DFT results

[DFT (PBEsol)] perovskite SrTiO3 with 1 Sr replaced by Ca and 1 Ti by Zr in a supercell of 8 formula units, SG P1, 1 SQS cell, unstressed, pc axes a ≤ b ≤ c (remark: not checked against measurements; the perovskite cell's tilts and polarity may come from its cation order; omits the quantum motion that keeps real SrTiO3 non-polar; includes local shifts around the defects): avg. Ti polar shift ∥ a = 0.073 Å, average Ti polar off-centering along b = 0.057 Å, average polar displacement of Ti along c = 0.087 Å
[r2SCAN+rVV10] perovskite CaTiO3 with 1 Sr for Ca and 1 Zr for Ti in 8 formula units, one quasi-random cell, stress-free, space group P1, pseudocubic axes a ≤ b ≤ c (remark: not checked against measurements; the perovskite cell's tilts and polarity may come from its cation order; includes local shifts around the defects): avg. Ti polar shift ∥ a = 0.001 Å, average Ti polar off-centering along b = 0.004 Å, average polar displacement of Ti along c = 0.057 Å
[DFT-LDA] rutile TiO2 supercell (16 formula units) with 2 La and 1 W substituting for Ti atoms, lowest-energy arrangement identified, zero stress, space group P1, ideal rutile cell setting with a ≤ b (remark: not checked against measurements; the rutile cell is partly reconstructed; the rutile cell can't hold a distortion that may lower it; undoped rutile TiO2 comes out much too soft; includes local shifts around the defects): avg. Ti polar shift ∥ a = 0.132 Å, average Ti polar off-centering along b = 0.128 Å, average polar displacement of Ti along c = 0.129 Å